compound	symmetry	case	theory	remark	E_vac − E_F [eV]
In-Sn compound In5Sn6	C2/m	(110) surface, 10.8 Å thick layer	PBEsol	-	4.1
Sr-Ca compound Sr3Ca5	R-3m	(11-20) surface, 4.0 Å thick layer	PBEsol	-	2.7
Pd4Ni2Ge2Si(010) slab	Amm2	16.3 Å thick layer	LDA	-	4.9
Hf-Ta-Al compound HfTa2Al2	P4/mbm	(100) surface, 10.7 Å thick layer	HSE06	-	4.1
L12 Pt3Sn	Pm-3m	(111) surface, 11.6 Å film	mTASK	-	4.9
RhTeBr	P3m1	two-dimensional structure, 3-layer slab	rVV10	doubtful	4.2
scandium platinum silicide ScPt2Si2	P4/nmm	(100) surface, 9.7 Å thick layer	r²SCAN+SOC	-	4.5
Ti2PS2	R-3m	two-dimensional structure, 1 monolayer	r2SCAN	-	5.7
Ba-Y-Pd-Ga compound BaYPd2Ga2	P-3m1	(11-20) surface, 4.5 Å thick layer	r2SCAN	-	3.3
Ir-Rh compound IrRh3	Pm-3m	(111) surface, 10.9 Å thick layer	r²SCAN+SOC	-	5.2
Rh-Ni compound RhNi3	Pmmn	(001) surface, 8.8 Å thick layer	PBEsol	-	5.1
CmAs(001) slab	Fm-3m	11.6 Å thick layer	HISS	doubtful	4.0
La2NiAu2	C2/m	(001) surface, 10.5 Å film	HSE06	-	2.9
rhenium iron phosphide ReFeP	Pnma	(010) surface, 3.7 Å thick layer	HSE06	doubtful	3.6
tantalum chromium germanide TaCrGe	-	(10-10) slab, ≈12-Å-thick layer with the outermost Ta substituted by Zr, indices in the ordered crystal's lattice basis	HISS	doubtful	4.0
Hf2TaNbGe2	Immm	(100) surface, 5.7 Å film	r²SCAN+SOC	-	4.1